When TiPt2Al (P4/mmm) is calculated with SCAN, the mean atomic volume is 14.3 Å³ per atom.
When HfTa3Nb4 (#65) is calculated with MS-PBEl (remark: doubtful: it includes the strain energy of another functional's geometry), the formation energy per atom is 0.04 eV atom⁻¹.
We ran r2SCAN+D3(BJ) on TaW2ReS8 (#8) (-1% uniaxial strain along [001]) and found that its d_max from S to its first coordination shell is 2.439 Å and its mean transverse strain ε_trans is 0.200 %.
When Heusler TiCo2Ge is calculated with PET-OMat-S (machine-learned potential), the mean atomic volume is 12.4 Å³ per atom.